First-principles data

formula, symmetry, system, theory, remark, volume per atom [A^3/atom]
MgGaAlSe3Te, P1, -, LDA, -, 26.1
monoclinic NaMg2AlSeS3, "Cm, no. 8", +2% equibiaxial strain in (010), HSE06, -, 24.0
rhombohedral Pb5Sn2Se2Te5, "R3m, no. 160", -, SevenNet-l3i5 (machine-learned potential), -, 33.1
tetragonal TiFe2Cd, "P4/mmm, no. 123", -, rVV10, doubtful, 14.4